DFT results

amorphous In-Ga mixed oxide with a molar In-to-Ga ratio of 2:1, O atom (bonded to 4 In; 3.56 Å from the defect) at an O vacancy (charge +2; the missing O was bonded to 4 In; nearest metals In at 2.3 Å, In at 2.3 Å, In at 2.5 Å, In at 2.7 Å and Ga at 3.8 Å) | r2SCAN (remark: such values missed their lab check; a learned potential made the glass) | ¹⁷O QCC (C_Q) 2.85 MHz | asymmetry parameter η of the electric field gradient tensor 0.39
amorphous Ga-Zn mixed oxide with a molar Ga-to-Zn ratio of 1:1, O atom (bonded to 2 Ga and 1 Zn; 2.96 Å from the defect) at an O vacancy holding one H (charge -1; as H on metal; the missing O was bonded to 1 Ga and 3 Zn; nearest metals Ga at 1.8 Å, Zn at 2.6 Å, Zn at 2.6 Å, Zn at 2.7 Å and Ga at 2.8 Å) | HSE06 on r2SCAN geometries (remark: such values missed their lab check; a learned potential made the glass; metals trap two of the electrons; includes a lasting rearrangement of the glass) | ¹⁷O QCC (C_Q) 6.11 MHz
amorphous In-Zn mixed oxide with a molar In-to-Zn ratio of 1:1, O atom (bonded to 2 In and 2 Zn; 3.31 Å from the defect) at an O vacancy holding one H (charge +1; as H on metal; the missing O was bonded to 1 In and 2 Zn; nearest metals Zn at 1.8 Å, In at 2.1 Å, Zn at 2.4 Å, Zn at 3.4 Å and Zn at 3.5 Å) | LAK on r2SCAN geometries (remark: such values missed their lab check; a learned potential made the glass; the structure isn't a minimum in HSE06) | ¹⁷O QCC (C_Q) 1.61 MHz
amorphous In-Ga mixed oxide with a molar In-to-Ga ratio of 1:5, O atom (bonded to 3 Ga at 1.82 to 1.98 Å), pristine, quenched model 5 | r2SCAN (remark: such values missed their lab check; a learned potential made the glass) | ¹⁷O QCC (C_Q) 4.70 MHz | asymmetry parameter η of the electric field gradient tensor 0.45
amorphous In-Ga oxide (In:Ga = 1:2), O atom (bonded to 3 Ga; 2.83 Å from the defect) at an O vacancy holding one H (charge +1; as H on metal; the missing O was bonded to 2 In and 2 Ga; nearest metals Ga at 1.9 Å, In at 2.1 Å, In at 2.3 Å, Ga at 2.5 Å and Ga at 3.7 Å) | r2SCAN (remark: such values missed their lab check; a learned potential made the glass; the structure isn't a minimum in HSE06) | ¹⁷O QCC (C_Q) 4.34 MHz | asymmetry parameter η of the electric field gradient tensor 0.55
amorphous In-Zn mixed oxide with a molar In-to-Zn ratio of 1:5, O atom (bonded to 4 Zn at 1.92 to 2.02 Å), pristine, quenched model 5 | r2SCAN (remark: such values missed their lab check; a learned potential made the glass) | ¹⁷O QCC (C_Q) 1.53 MHz | asymmetry parameter η of the electric field gradient tensor 0.20
amorphous Ga-Zn oxide (Ga:Zn = 5:1), O atom (bonded to 3 Ga and 1 Zn; 3.06 Å from the defect) at an O vacancy with one H 3.9 Å away (charge -1; as H on metal; the missing O was bonded to 2 Ga and 2 Zn; the metals nearest to the vacant site are Ga at 1.4 Å, Ga at 1.7 Å, Ga at 2.1 Å, Ga at 3.0 Å and Ga at 3.6 Å) | LAK on r2SCAN geometries (remark: such values missed their lab check; a learned potential made the glass; metals trap two of the electrons) | ¹⁷O QCC (C_Q) -1.88 MHz
amorphous indium gallium zinc oxide with an atomic ratio of In:Ga:Zn = 1:3:6, O atom (bonded to 4 Zn; 3.26 Å from the defect) at an O vacancy holding two H (charge +2; as one H on metal and a hydroxyl; the missing O was bonded to 4 Zn; nearest metals Zn at 1.8 Å, Zn at 2.1 Å, Zn at 2.7 Å, Zn at 2.9 Å and Ga at 3.5 Å) | r2SCAN (remark: such values missed their lab check; a learned potential made the glass) | ¹⁷O QCC (C_Q) 1.74 MHz | asymmetry parameter η of the electric field gradient tensor 0.72